formula, system, theory, remark, result
"Si3Ge:In (P-4m2, [In] = 2.5×10²⁰ cm⁻³, 0.694% of Si sites)", "ordered alloy, periodic array of neutral dopants, site beside 2 Si and 2 Ge, at the undoped r2SCAN lattice, a competing form, moved to the site beside 4 Si, site symmetry -42m", r²SCAN, not checked against measurements, energy relative to the preferred form with site symmetry mm2 0.19 eV; mean In nearest-neighbour bond length 2.522 angstrom; displacement of the In atom from its ideal lattice site 0.00 angstrom
Si3Ge in the P-4m2 structure with 4.17% Al occupancy of the Si sublattice (1.5×10²¹ cm⁻³), "ordered alloy, periodic array of neutral dopants, site beside 2 Si and 2 Ge, at the undoped r2SCAN lattice, a competing form, moved to the site beside 4 Si, site symmetry -42m", r²SCAN, not checked against measurements, energy relative to the preferred form with site symmetry mm2 0.18 eV; mean Al nearest-neighbour bond length 2.422 angstrom; displacement of the Al atom from its ideal lattice site 0.00 angstrom
"SnO2:Cl (P42/mnm, 2.08% of the O sublattice, [Cl] = 1.1×10²¹ cm⁻³)", "periodic array of neutral dopants, at the undoped r2SCAN lattice, a competing form, site symmetry m", r²SCAN, not checked against measurements, energy relative to the preferred form with site symmetry mm2 0.00 eV; mean Cl nearest-neighbour bond length 2.384 angstrom; minimum nearest-neighbour distance of Cl 2.343 angstrom; max. Cl NN distance 2.405 angstrom; displacement of the Cl atom from its ideal lattice site 0.26 angstrom